With PBEsol on HSE06 geometries, we obtain for a Sr–W defect pair (Sr$_\text{Hf}$–W$_\text{Hf}$) in monoclinic HfO$_{2}$ (charge -2, spin 1, about C1 symmetry, nucleus: Hf with 7 O at 2.04 to 2.24 Å, 3.39 Å from the atom with the most spin) a Voronoi spin population of the atom of 0.012 electrons.